| compound | symmetry | system | theory | calculated bandgap [eV] |
|---|---|---|---|---|
| Hf2Ti3CN4 | R3m | +2.25% shear strain between [0001] and [1-100] | revPBE | 0.00 |